DFT results

Within PBE, trigonal Al5InN6 (P31m) (remark: doubtful: it includes the strain energy of another functional's geometry) is found to have an energy of mixing from AlN and InN in the P63mc structure of 23.39 meV/atom.